{"compound": "the reaction CoH(PF3)4* → Co(PF3)4* + H* on Co/Si-terminated CoSi(100) precovered with 3.8 I per nm²", "system": "1.56 nm² cell", "method": "optB88-vdW//rev-vdW-DF2", "remark": "the same calculation in rev-vdW-DF2 missed its lab check on clean surfaces' barriers; the search may have missed a lower arrangement of the layer", "activation barrier from the adsorbed reactant [eV]": 0.75}
{"compound": "rearranged form of amorphous InGaZnO4 with OH, then modified (OH replaced by Br: 6.9 per nm²)", "system": "recoil ejection of ZnBr from the surface, kick along the outward normal to the group ZnBr as a whole with ligands that it shared with its neighbours, which has 2 Zn-O, 1 Zn-Br, 1 Br-In and 1 Br-Zn bonds to the surface and whose Zn lies 1.66 Å below the highest atom, 1.16 nm² cell at 0 K, one trajectory after a recoil of 4.775 eV, the departing fragment being the kicked atoms with any ligands that hung on them, less any that have broken away", "method": "r2SCAN molecular dynamics", "remark": "may be off, as the trajectory didn't conserve energy well; a learned potential made the glass", "kinetic energy of the departing fragment along the normal (at 23.04 fs) [eV]": 3.92, "kinetic energy of the departing fragment along the normal (at 44.04 fs) [eV]": 2.88, "kinetic energy of the departing fragment along the normal (at 74.04 fs) [eV]": 2.06, "kinetic energy of the departing fragment along the normal (at 104.04 fs) [eV]": 1.64, "kinetic energy of the departing fragment along the normal (at 140.04 fs) [eV]": 1.35, "kinetic energy of the departing fragment along the normal (at 179.04 fs) [eV]": 1.38}
{"compound": "Ti(OiPr)4 adsorbed on chlorinated monoclinic HfO2(-111), with 2.3 terminal Cl and 6.9 bridging Cl per nm²", "system": "associative (non-dissociative) adsorption at 0.57 nm⁻²", "method": "RPBE-D3//r2SCAN+rVV10", "remark": "not checked against measurements", "adsorption energy (negative if bound) [eV]": -0.91}
{"compound": "HfF4(100)", "system": "reaction Hf* + en(g) → Hf(en)* (en = ethylenediamine) at a top Hf atom (originally bonded to 6 F), 1.52 nm² cell", "method": "RPBE//r2SCAN+rVV10", "remark": "not checked against measurements", "reaction energy of the ligand's uptake [eV]": -1.26}
{"compound": "In-Ga-Zn oxide (amorphous, 1:1:2 metal atomic ratio)", "system": "O atom (bonded to 1 In, 1 Ga and 1 Zn; 3.91 Å from the defect) at an O vacancy with one H 4.8 Å away (charge -1; as H on metal; the missing O was bonded to 1 In and 2 Zn; the metals nearest to the vacant site are In at 1.4 Å, Zn at 2.0 Å, Zn at 2.5 Å, Zn at 3.1 Å and Zn at 3.3 Å)", "method": "LAK on r2SCAN geometries", "remark": "such values missed their lab check; a learned potential made the glass; metals trap two of the electrons, and in HSE06 such forms are almost never as stable as charge +1", "quadrupole coupling C_Q of ¹⁷O [MHz]": 5.11}
{"compound": "KNbO₃ perovskite", "system": "SG R3m, σ_ij = 0, pseudocubic a ≤ b ≤ c", "method": "r2SCAN+rVV10", "remark": "this method missed its lab check; the cell is polar, so this may be a frozen ferroelectric's response; one mode may be slightly unstable", "soft-mode share of the ionic permittivity along b": 0.72, "soft-mode share of the ionic permittivity along c": 0.72}
{"compound": "pseudomorphic Al0.25Ga0.75As on GaAs(001)", "system": "As atom (bonded to 3 Ga at 2.43 to 2.44 Å and 1 Al at 2.44 Å; 2.8 Å from the defect's centre; 5.0 Å into the Al0.25Ga0.75As from the interface) at interstitial H (charge -1; 4.8 Å into the Al0.25Ga0.75As from the interface) in a stack", "method": "HSE06", "remark": "one small model of the interface; the alloy is an ordered stand-in", "intrinsic-atomic-orbital (IAO) charge of As (ground state) [e]": -0.15}
{"compound": "WSi₂", "space_group": "I4/mmm, no. 139", "system": "Ca_W, rich limits from the elemental reference phases or the onset of spontaneous vacancy formation, neglecting secondary compound phases", "method": "RPBE on r2SCAN geometries", "remark": "not checked against measurements; may not be converged with the cell's size", "solution energy (W-rich, Ca from bulk Ca) [eV]": 3.72, "solution energy (Si-rich, Ca from bulk Ca) [eV]": 2.81}